DFT results

ZrTi₂N₃ (Immm)
functional: r2SCAN+rVV10
DOS within ~0.2 eV of EF: 0.412 states/eV per atom

AlBP₂ (Pmm2)
functional: r2SCAN+D3(BJ)
volume: 20 A^3/atom

MgHgSe₂ (R3m), -1.6% biaxial strain in the (0001) plane
functional: HSE06@PBE
computed band gap Eg: 1.0 eV

ReRh (P4/mmm)
functional: PET-OMAD-S (machine-learned potential)
E_form: -0.1 eV per atom

Pt₃NiGe₂Si₂ (Pm), +1.2% biaxial strain in the (001) plane
functional: DFT-PBE
d_max from Ni to its first coordination shell: 3.115 angstrom
out-of-plane strain normal to (001): -1.222 %

EuAu₄Pb₆ (I-42m)
functional: PBE+U
E_form: -0.2 eV per atom

In3GaN4 (Pm), +2% uniaxial strain along [010]
functional: MACE-MPA-0 (machine-learned potential)
total energy per atom referenced to zero strain: 2.802 meV/atom
uniaxial normal stress (compression negative): 2.989 GPa

KLaTi₂O₆ (P4/mmm), +2.4% biaxial strain in the (001) plane, other dimensions held
functional: DFT-PBEsol
average nearest-neighbor distance: 2.123 angstrom
shortest K–neighbor distance in the first coordination shell: 2.814 angstrom
d_max from K to its first coordination shell: 2.916 angstrom